Calculated properties

Within r2SCAN+rVV10, (Cl2)(AsF6) (C2/m, No. 12) is found to have a shortest As–F bond length of 1.71 Å and a shortest Cl–Cl bond length of 1.93 Å. Within r²SCAN, Tb5O4(SeO3)2Cl3 (C2/m) is found to have a shortest Se–O bond length of 1.66 Å, a shortest Tb–O bond length of 2.20 Å and a shortest Tb–Cl bond length of 2.83 Å. YMgAgAl (F-43m) was studied in r²SCAN, where its intraband plasma frequency equals 5.27 eV, its Fermi velocity vF (rms) equals 8.26 ×10⁵ m/s and its bulk resistivity × electron mean free path equals 14.7 ×10⁻¹⁶ Ω m². La2Ni4SnAs3 (P-4m2, No. 115) was studied in r²SCAN, where its mean imaginary dielectric constant ε₂ due to interband transitions at wavelengths of 800 to 2500 nm equals 25.